Computed values

BaSrZr<sub>2</sub>O<sub>6</sub> (Imm2, #44) was studied in SevenNet-l3i5 (machine-learned potential), where its formation enthalpy equals -3.23 eV atom⁻¹. Ta substituting for W in WMoO6 (Cmcm) (1 in 4) was studied in rSCAN (remark: doubtful: it includes the strain energy of another functional's geometry), where its ΔE<sub>sub</sub> equals -0.62 eV.